crystal	system	functional	remark	result
InGaZnO4 in a low-density amorphous state at 5.53 g/cm³	In atom (bonded to 5 O; 3.99 Å from the defect) at interstitial H (charge +1; as a hydroxyl; nearest metals Zn at 2.5 Å, In at 2.6 Å, Zn at 2.6 Å, Ga at 2.7 Å and Zn at 2.9 Å)	DFT (r2SCAN)	such values missed their lab check, which had only other elements; a learned potential made the glass; the structure isn't a minimum in HSE06; includes a lasting rearrangement of the glass	C_Q(¹¹⁵In) 258 MHz; electric-field-gradient (EFG) asymmetry η 0.82
CH2C(CH2)NH adsorbed on the Si-terminated NiSi2(111) surface	-	optB88-vdW//rev-vdW-DF2	the same calculation in rev-vdW-DF2 missed its lab check	ΔE_form with CH4, NH3 and H2 gases as the energy reference 2.05 eV
Ru(C2H5)* + O* -> Ru(C2H4)* + OH* on Ru (10-15)	-	rev-vdW-DF2	this method puts whole depositions too far uphill	reaction energy relative to isolated adsorbed species, without coadsorbate interactions 0.01 eV
(100) surface of body-centered cubic molybdenum with 8.2 carbon atoms per square nanometer randomly deposited and then annealed	averaged over 2 configurations, surface cell area 159 Å²	DFT (r2SCAN)	not checked against measurements; the bare face reconstructs in this cell	share of surface-reflected electrons that conserve k∥ 0.42; R_inter (fraction of electrons reflected into another band) 0.40